rhombohedral TaSSe (space group R3m, #160) by r2SCAN+D3(BJ) => E$_{form}$ -1.1 eV per atom
orthorhombic Ga$_2$AlSb$_3$ (space group Imm2, #44) by PET-OMat-S (machine-learned potential) (remark: without LO-TO splitting) => highest Γ-point phonon frequency 306 cm^-1
cubic SrTiO$_3$ (space group Pm$\bar{3}$m, #221), 20 GPa by MACE-MPA-0 (machine-learned potential) => minimum optical phonon frequency ω$_{min}$ at the Γ point (imaginary modes negative) 152.7 cm^-1
tetragonal MoSiC$_2$ (space group P$\bar{4}$m2, #115), (001) in-plane biaxial strain of +1% by DFT-PBE => density of electronic states g(E) within roughly 0.2 eV on either side of the Fermi level 0.686 states/eV per atom, average v$_F$ 3.827 10⁵ m/s, energy difference ΔE with respect to the unstrained lattice 2.045 meV per atom, mean biaxial stress (tension positive) 2.765 GPa
Ba2AlTaO6 (space group Fm-3m) by GW (G₀W₀@PBEsol) => calculated lowest direct band-gap energy E$_{dir}$ 5.262 eV
triclinic BaErMn$_4$O$_7$ (space group P1, #1) by DFT-r2SCAN (remark: 4f levels left out) => calculated gap between occupied and unoccupied bands at the sampled k-points (may overestimate the band gap, reported as 0 below 0.1 eV) 0.00 eV
trigonal Al$_5$InSb$_6$ (space group P31m, #157) by optB88-vdW => m$_h$* (harmonic average over directions) 0.190 m_e
orthorhombic NaH$_2$AlCO$_5$ (space group Imma, #74), [001] axis strained uniaxially by +1% by DFT-PBEsol (remark: doubtful) => m$_h$* (harmonic average over directions) 5.001 m_e